Computed values

## Ruddlesden–Popper Sr3Ti2O7 (I4/mmm), P substituting for O (site 1 of 3), 1 in 28
PBEsol results
substitution energy: 7.7 eV

## Cd2HgS3 (Cm), Cl substituting for S (site 2 of 6), 1 in 18
r2SCAN results
substitution energy: 0.2 eV

## triclinic In<sub>6</sub>AsSb<sub>5</sub> (P1), Ga on the In site (GaIn) (site 3 of 6), 1 of 18 replaced
PET-OMAD-S (machine-learned potential) results
substitution energy: -0.1 eV

## trigonal In<sub>2</sub>Ga<sub>6</sub>Se<sub>7</sub>S (P3m1), As on the Se site (AsSe) (site 3 of 7), 1 of 21 replaced
r2SCAN+D3(BJ) results
substitution energy: 1.6 eV

## tetragonal LaPtGe<sub>3</sub> (I4mm), Hf on the La site (HfLa), 1 of 5 replaced
HSE06 results
substitution energy: 3.6 eV

## AgAlTe2 (I-42d), In substituting for Ag, 1 in 8
MACE-MPA-0 (machine-learned potential) results
substitution energy: 0.9 eV

## MgZr6Al (P4/mmm), Sn substituting for Al, 1 in 4
PET-OMat-S (machine-learned potential) results
substitution energy: -0.3 eV

## trigonal MoP (molybdenum monophosphide) (P3m1), Ta on the Mo site (TaMo), 1 of 18 replaced
HSE06 results
substitution energy: -0.4 eV

## WP2 (Cmc21), Fe substituting for W, 1 in 12
PBEsol results
substitution energy: 0.9 eV

## In4AlP3Sb2 (I-4m2), Ga substituting for In (next to 4 P), 1 in 12
LDA results
remark: doubtful: it includes the strain energy of another functional's geometry
substitution energy: -0.2 eV

## trigonal PtTe<sub>2</sub> (platinum ditelluride) (P-3m1), Ru on the Pt site (RuPt), 1 of 9 replaced
PBEsol results
substitution energy: 0.5 eV

## tetragonal ZrTi<sub>3</sub>N<sub>4</sub> (I4/mmm), C on the N site (CN) (next to 4 Ti and 2 Zr), 1 of 16 replaced
r2SCAN results
substitution energy: 1.6 eV